Simulation summary

* GeAs (I4mm), (100) surface, 13.1 Å film: WC electronic DOS in a window of about ±0.2 eV centered on the Fermi energy 0.455 states/eV per atom